At the PBEsol level, Sc6Ni2PdZn3 (space group Cmmm) shows a mean distance from Ni to its 8 nearest neighbours of 2.747 Å.

According to MACE-MPA-0 (machine-learned potential), In2SbGaAlAs5 (space group Cm) (remark: doubtful: the cell is unstable against strain in DFT) has a bulk modulus of 49 GPa.